{"compound": "HfSc5Rh4In6", "space_group": "Amm2, No. 38", "method": "r²SCAN", "remark": "doubtful", "mixing energy relative to Hf3Rh2In3 and Sc3Rh2In3 in the P-62m structure [meV/atom]": -2.466}